Simulation summary

[DFT (PBEsol)] Ge4 Pb1 S5 (I4/mmm): volume per atom = 21 A^3/atom
[DFT (PBEsol)] Hf2Ti3MoN6 (Cm): volume per atom = 10 A^3/atom
[DFT (PBEsol)] Co5CuSn2 (Pmm2): volume per atom = 13 A^3/atom
[DFT (PBE)] Al3 As5 In2 (C2), (001) biaxial strain, ε = +2%: volume per atom = 26 A^3/atom
[PET-OMat-S (machine-learned potential)] chlorargyrite (silver chloride): formation energy per atom = -0.6 eV/atom; vs experiment: formation enthalpy = -127.1 kJ/mol (chlorargyrite, 298.15 K)
[DFT (PBEsol)] K2 O2 Sn1 (Immm), in the unit cell of K2ZnO2: DOS within ~0.2 eV of EF = 0.399 states/eV per atom
[DFT (PBE)] Sn2P (I41/amd): DOS within ~0.2 eV of EF = 0.395 states/eV per atom
[SCAN] Co3 Ge2 Si1 Ti3 (P-6), (0001) biaxial strain, ε = +2%: DOS within ~0.2 eV of EF = 0.810 states/eV per atom